## diffusion of Hf along the (11-22)[1-100] symmetric tilt GB in hcp Ru
RPBE results
remark: the same calculation in r2SCAN missed its lab check
activation energy for migration of the Hf–vacancy pair on Ru sites along [1-100]: 2.37 eV
activation energy for migration of the Hf–vacancy pair on Ru sites along [11-2-3]: 1.87 eV